Calculated properties

| Crystal | Space group | Theory | E_form [eV/atom] | lab value |
|---|---|---|---|---|
| CaTiO₃ | R3̄, #148 | r²SCAN | -3.40 | CaTiO3 (perovskite, orthorhombic, Pnma): formation enthalpy = -1661 kJ/mol (298 K) |
| Sc₄TiTa₂N₈ | C2/m, #12 | r²SCAN | -1.81 | - |
| Pt₈Ag₁₄F | P2/m, #10 | r²SCAN | -0.13 | - |
| Rb₂Hf₆C₃O₆ | P2₁/c, #14 | r²SCAN | -2.34 | - |
| TaW₁₇TcS₃₅ | Cm, #8 | r2SCAN+rVV10 | -0.85 | - |
| Zn3GaS4Cl | Cmc21 | r2SCAN+rVV10 | -0.99 | - |
| Zr2ON2 | C2/m | r²SCAN | -2.35 | - |
| Hg₂GeTe₂Se₂ | C2, #5 | r2SCAN+rVV10 | -0.19 | - |